First-principles data

Task: estimate the r²SCAN+rVV10 result for a ZrRb2Cl2I4(001) slab (C2/m) (6.4 Å thick film).
Answer: conduction band minimum below the vacuum level 3.8 eV

Q: What does DD-RSH-CAM give for Al5ScN6 (P-4m2)?
A: The calculated maximum bandgap in the neighbourhood of the Fermi energy is 4.669 eV and the calculated E_LUMO − E_HOMO is 4.669 eV.